Simulation summary

[scalar-relativistic r2SCAN] an isolated pair of neutral S and Ge atoms, lowest electronic state found, positive if the Ge end is positive: dipole moment with the atoms 1.1 Å apart = -0.93 D, dipole moment with the atoms 1.2 Å apart = -1.03 D, dipole moment with the atoms 1.3 Å apart = -0.93 D, dipole moment with the atoms 1.4 Å apart = -0.68 D, dipole moment with the atoms 1.5 Å apart = -0.33 D, dipole moment with the atoms 1.6 Å apart = 0.10 D
[ωB97M-V without VV10//ωB97X-D3(BJ)] gaseous SiFClBr2, name: dibromochlorofluorosilane: dipole moment = 0.66 D, mean static electronic polarisability = 11.6 Å^3